Computed values

We ran GGA-PBE on hexagonal Ho₃MnCrSe₇ [P6₃] and found that its mean atomic volume is 24 Å³ per atom. When rhombohedral YFe₃B₄O₁₂ [R32] (at 16 GPa) is calculated with CHGNet 0.3.0 (machine-learned potential), the mean atomic volume is 9 Å³ per atom. We ran GGA-PBEsol on KNaNb2O6 [Cm] and found that its mean atomic volume is 13 Å³ per atom. When orthorhombic Sc₄GeSe₃ [Cmmm] is calculated with PET-OMAD-S (machine-learned potential), the mean atomic volume is 20 Å³ per atom. We ran r²SCAN on rhombohedral Ti₂AlC [R3m] and found that its mean atomic volume is 14 Å³ per atom. We ran GGA-PBEsol on CuNCO [Cm] and found that its mean atomic volume is 14 Å³ per atom. We ran PET-OMAD-S (machine-learned potential) on rhombohedral Mg₄Au₃In [R3̄m] and found that its mean atomic volume is 18 Å³ per atom. We ran PET-MAD-S 1.6+D3(BJ) (machine-learned potential) on Cs3MoO3F3 [R3] and found that its mean atomic volume is 21 Å³ per atom. When tetragonal Ba₅SrLa₂Zn₈ [I4/mmm] is calculated with r²SCAN, the mean atomic volume is 31 Å³ per atom. When CuV3O8 [C2/m] (+1% biaxial strain in the (010) plane) is calculated with r²SCAN, the mean atomic volume is 12 Å³ per atom. When hexagonal UPtIn [P6̄2m] (+4.5% (101̄0) biaxial strain) is calculated with GGA-PBEsol, the mean atomic volume is 22 Å³ per atom. When hexagonal Sc₂TiO [P6₃/mmc] (-1% (0001) biaxial strain) is calculated with BEEF-vdW, the mean atomic volume is 16 Å³ per atom.